Simulation summary

α-aluminum(III) oxide, rhodium dopant on an aluminum site, charge state 0, defect concentration 1×10²⁰ cm⁻³, orientational average by PBEsol (partly with r2SCAN force constants) + T-matrix and Boltzmann transport (remark: the same calculation in r2SCAN missed its lab check) => phonon thermal conductivity k_ph at 300 K for a Casimir length of 20 nm 11.0 W m⁻¹ K⁻¹, phonon thermal conductivity k_ph at 300 K for a Casimir length of 100 nm 17.2 W m⁻¹ K⁻¹, phonon thermal conductivity k_ph at 300 K for a Casimir length of 1000 nm 24.6 W m⁻¹ K⁻¹
amorphous mixed oxide of indium, gallium and zinc in the atomic proportions 2:1:1, O atom (bonded to 3 In; 2.86 Å from the defect) at interstitial H (charge +1; as a hydroxyl; nearest metals Ga at 2.4 Å, In at 2.7 Å, In at 2.8 Å, Ga at 2.9 Å and Zn at 3.0 Å) by HSE06 on r2SCAN geometries (remark: such values missed their lab check; a learned potential made the glass) => electric quadrupole coupling constant C_Q of the O-17 nucleus 5.09 MHz
antiparallel bilayer of ZrSe2 with its upper layer shifted 1/6 of the cell's long diagonal from AbC CbA stacking, at +2% biaxial strain, sites lettered from the bottom, anions in capitals, AbC AcB is at 1/3 by r2SCAN+rVV10 (remark: not checked against measurements) => E_tot − E_tot(AbC AcB stacking) 42.30 meV per unit cell, interlayer gap Δz between the interfacial atomic planes 3.464 angstrom, change in electrostatic potential from the bottom vacuum to the top vacuum 11.9 mV
the aqueous conversion of [Sc(C5H7O2)(H2O)5]²⁺ (capped trigonal prismatic, singlet, ligand bound by 2 carbonyl O) to [Sc(C5H7O2)(H2O)6]²⁺ (square antiprismatic, singlet, ligand bound by 2 carbonyl O), balanced by liquid water; ligand, in any protonation state: acetylacetonate by ωB97M-V/SMD//B3LYP-D4 with no outer waters (remark: not checked against measurements) => ΔG°(25 °C) 10.7 kJ mol⁻¹
wurtzite BeO (P63mc), Zr on Be's site by HSE06 => ZPL position for hole capture by a center of charge +1 5.00 eV, lattice reorganization energy λ (h⁺ capture, initial q = +1) 1.14 eV, average vibrational quantum for hole capture by a center of charge +1 103 meV, lower limit on the Huang–Rhys factor for hole capture by a center of charge +1 11.0, classical barrier ΔE_b for non-radiative hole capture in the +1 charge state 3.26 eV, E_em (radiative h⁺ capture, initial charge +1) 3.86 eV
wurtzite Ga0.75Sc0.25N with In on 8.33% of the cation sites, stress-free, one quasi-random Ga32Sc12In4N48 cell by HSE06 (remark: not checked against measurements) => clamped static relative permittivity perpendicular to the c axis 10.21, static dielectric tensor component ε_33 at fixed strain 12.29
Si dangling bond with two N and one O back bonds near the Si(001)/Si4O5N2 interface, 4.1 Å into the amorphous Si4O5N2 from interface 1, total charge 0, reaction: Si-F + H2O → Si-OH + HF by r2SCAN + transition-state theory with a kT/h prefactor (remark: one path at one site in one model; an end point may not be fully relaxed; not checked against measurements) => log₁₀ of the forward reaction rate (s⁻¹) including zero-point energy at 125 °C -7.2, log₁₀ of the forward reaction rate (s⁻¹) including zero-point energy at 400 °C 1.3
amorphous mixed oxide of indium, gallium and zinc in the atomic proportions 2:1:3, In atom (bonded to 4 O; 3.60 Å from the defect) at interstitial H (charge -1; as H on metal; nearest metals Ga at 1.7 Å, Zn at 2.0 Å, Zn at 2.4 Å, Zn at 2.8 Å and Zn at 3.2 Å) by LAK on r2SCAN geometries (remark: such values missed their lab check, which had only other elements; a learned potential made the glass; usually not the lowest form at this charge; the sign means little, as η is near 1) => indium-115 quadrupolar coupling C_Q -205 MHz